Calculated properties

Formula	Symmetry	System	Theory	Remark	Principal ¹⁷O hyperfine value (smallest in size) [MHz]	Principal ¹⁷O hyperfine value (middle in size) [MHz]	Principal ¹⁷O hyperfine value (largest in size) [MHz]	Core-polarization part of the isotropic ¹⁷O hyperfine coupling [MHz]
monoclinic HfO2	P2_1/c	Ca_Hf-Li_i, charge 0, spin 1/2, about C1 symmetry, nucleus: O with 2 Hf at 2.07 to 2.12 Å, 1 O at 2.29 Å and 1 Ca at 2.36 Å, with the most spin	HSE06 hybrid DFT	this charge is never the stable one	29.0	30.8	-244	78.1